Relaxed structures from a DFT study of the reaction SiH3N(CH3)2* → N(CH3)2* + SiH3* on Si-terminated CoSi2(111) precovered with 3.4 acac per nm²

They can include metastable forms and reference structures, such as a clean host or a free molecule. Learned potentials proposed many of the starting structures, and made any amorphous part.

A slab (C25Co48H35O10Si96), relaxed in rev-vdW-DF2 with the first 72 atoms held:
214
Lattice="13.1029 0 0 -6.5515 11.3475 0 0 0 30" pbc="T T F"
Si 4.368 0 6
Si 10.919 0 6
Si 1.092 1.891 6
Si 7.643 1.891 6
Si -2.184 3.783 6
Si 4.368 3.783 6
Si 1.092 5.674 6
Si 7.643 5.674 6
Si -2.184 7.565 6
Si 4.368 7.565 6
Si -5.46 9.456 6
Si 1.092 9.456 6
Co 2.184 0 6.772
Co 8.735 0 6.772
Co -1.092 1.891 6.772
Co 5.46 1.891 6.772
Co 2.184 3.783 6.772
Co 8.735 3.783 6.772
Co -1.092 5.674 6.772
Co 5.459 5.674 6.772
Co -4.368 7.565 6.772
Co 2.184 7.565 6.772
Co -1.092 9.456 6.772
Co 5.459 9.456 6.772
Si 0 0 7.544
Si 6.551 0 7.544
Si 3.276 1.891 7.544
Si 9.827 1.891 7.544
Si 0 3.783 7.544
Si 6.551 3.783 7.544
Si -3.276 5.674 7.544
Si 3.276 5.674 7.544
Si 0 7.565 7.544
Si 6.551 7.565 7.544
Si -3.276 9.456 7.544
Si 3.276 9.456 7.544
Si 2.184 0 9.088
Si 8.735 0 9.088
Si -1.092 1.891 9.088
Si 5.46 1.891 9.088
Si 2.184 3.783 9.088
Si 8.735 3.783 9.088
Si -1.092 5.674 9.088
Si 5.459 5.674 9.088
Si -4.368 7.565 9.088
Si 2.184 7.565 9.088
Si -1.092 9.456 9.088
Si 5.459 9.456 9.088
Co 0 0 9.861
Co 6.551 0 9.861
Co 3.276 1.891 9.861
Co 9.827 1.891 9.861
Co 0 3.783 9.861
Co 6.551 3.783 9.861
Co -3.276 5.674 9.861
Co 3.276 5.674 9.861
Co 0 7.565 9.861
Co 6.551 7.565 9.861
Co -3.276 9.456 9.861
Co 3.276 9.456 9.861
Si 4.368 0 10.633
Si 10.919 0 10.633
Si 1.092 1.891 10.633
Si 7.643 1.891 10.633
Si -2.184 3.783 10.633
Si 4.368 3.783 10.633
Si 1.092 5.674 10.633
Si 7.643 5.674 10.633
Si -2.184 7.565 10.633
Si 4.368 7.565 10.633
Si -5.46 9.456 10.633
Si 1.092 9.456 10.633
Si 3.25 1.878 12.137
Si 9.794 1.901 12.135
Si -0.011 3.783 12.131
Si 6.536 3.789 12.135
Si 3.256 5.67 12.138
Si 9.799 5.685 12.14
Si -0.015 7.563 12.144
Si 6.543 7.564 12.136
Si 3.256 9.45 12.134
Si -3.302 9.454 12.14
Si -0.016 11.345 12.144
Si 6.541 11.338 12.128
Co 10.876 0 12.979
Co 1.061 1.878 13.017
Co 7.607 1.904 13.016
Co 4.335 3.779 13.011
Co 10.882 3.799 12.994
Co 1.067 5.672 13.021
Co 7.614 5.678 13.042
Co -2.212 7.57 13.037
Co 4.341 7.561 13
Co 1.073 9.451 13.015
Co 7.611 9.459 13.04
Co -2.212 11.333 13.027
Si 8.725 0.013 13.532
Si 5.435 1.887 13.517
Si 11.983 1.896 13.466
Si 2.173 3.77 13.537
Si -1.102 5.675 13.532
Si 5.444 5.675 13.531
Si 5.438 9.46 13.518
Si 2.18 0 13.566
Si 8.734 3.793 13.57
Si 2.191 7.563 13.556
Si 8.728 7.574 13.559
Si -1.095 9.453 13.553
Si 8.441 1.916 15.236
Si -1.408 3.766 15.224
Si 5.156 3.78 15.235
Si 1.914 5.661 15.237
Si 5.144 7.57 15.246
Si 1.925 9.465 15.225
Si 5.142 11.346 15.21
Si 1.897 1.872 15.274
Si 8.446 5.692 15.268
Si -1.382 7.552 15.254
Si -4.665 9.463 15.272
Si -1.395 11.322 15.252
Co -0.281 1.869 15.518
Co 6.264 1.872 15.612
Co 6.27 5.682 15.643
Co 6.256 9.466 15.629
Co 9.544 0.042 15.656
Co 2.988 3.765 15.664
Co 9.532 3.795 15.743
Co -0.259 5.653 15.654
Co -3.545 7.577 15.684
Co 2.994 7.557 15.718
Co -0.244 9.442 15.693
Co -3.547 11.342 15.711
Si 0.726 0.029 16.546
Si 7.354 0.017 16.473
Si 0.783 3.743 16.484
Si 7.318 3.779 16.527
Si 0.807 7.545 16.478
Si 7.308 7.595 16.534
Si 4.116 1.907 16.582
Si 10.707 1.904 16.575
Si 4.101 5.595 16.59
Si -2.403 5.653 16.576
Si -2.396 9.42 16.603
Si 4.08 9.537 16.571
H 8.614 5.976 17.826
H -4.394 9.884 17.802
H 4.753 7.59 17.909
O 0.391 3.251 18.111
O 6.636 3.585 18.117
O 0.398 0.06 18.322
O 10.961 1.861 18.272
O 4.008 2.096 18.304
O 7.015 7.71 18.328
O 3.835 9.773 18.341
O 4.166 5.294 18.407
O -2.152 5.633 18.358
O -2.148 9.366 18.383
C 8.812 6.366 18.824
C -4.26 10.185 18.843
C 4.221 7.556 18.857
H 0.225 5.87 19.025
C -0.021 3.776 19.241
C -2.993 6.144 19.237
C 3.656 8.764 19.186
C 6.776 3.127 19.326
H 8.907 3.125 19.306
C 4.089 6.243 19.313
C 7.798 7.221 19.257
C -2.979 9.896 19.274
C -5.363 10.934 19.262
H 1.702 4.996 19.425
C 11.253 2.079 19.523
C 4.388 2.295 19.532
C 0.628 5.049 19.652
H 1.712 9.298 19.838
C 5.68 2.584 20.002
C -0.978 3.081 19.987
C 8.086 3.34 20.007
H 9.526 0.982 20.179
H 2.639 1.328 20.28
H 8.193 4.404 20.278
C 2.683 9.023 20.29
H 11.065 0.162 20.403
H 2.607 3.083 20.391
H -1.5 7.097 20.421
H -1.564 10.979 20.439
C 10.571 1.145 20.476
C 3.259 2.201 20.512
C -2.398 6.476 20.563
C -2.335 10.203 20.586
H 0.46 5.29 20.711
C 3.987 5.803 20.738
C 7.477 7.624 20.661
H 6.459 8.038 20.687
C -5.834 11.171 20.657
H 0.393 0.867 20.789
H 6.388 10.529 20.842
H 8.182 2.726 20.91
H 4.664 4.946 20.887
H 2.543 8.142 20.928
H 3.002 9.874 20.911
H -1.061 3.334 21.048
H 2.975 5.458 21
H 8.169 8.402 21.019
H -1.816 9.309 20.966
H 5.814 2.454 21.079
H -2.077 5.545 21.06
H -3.108 6.996 21.216
H 7.546 6.765 21.347
H -3.049 10.551 21.341
H 4.267 6.615 21.421
H -5.073 10.913 21.404
H 10.629 1.494 21.516
H 3.605 2.16 21.554
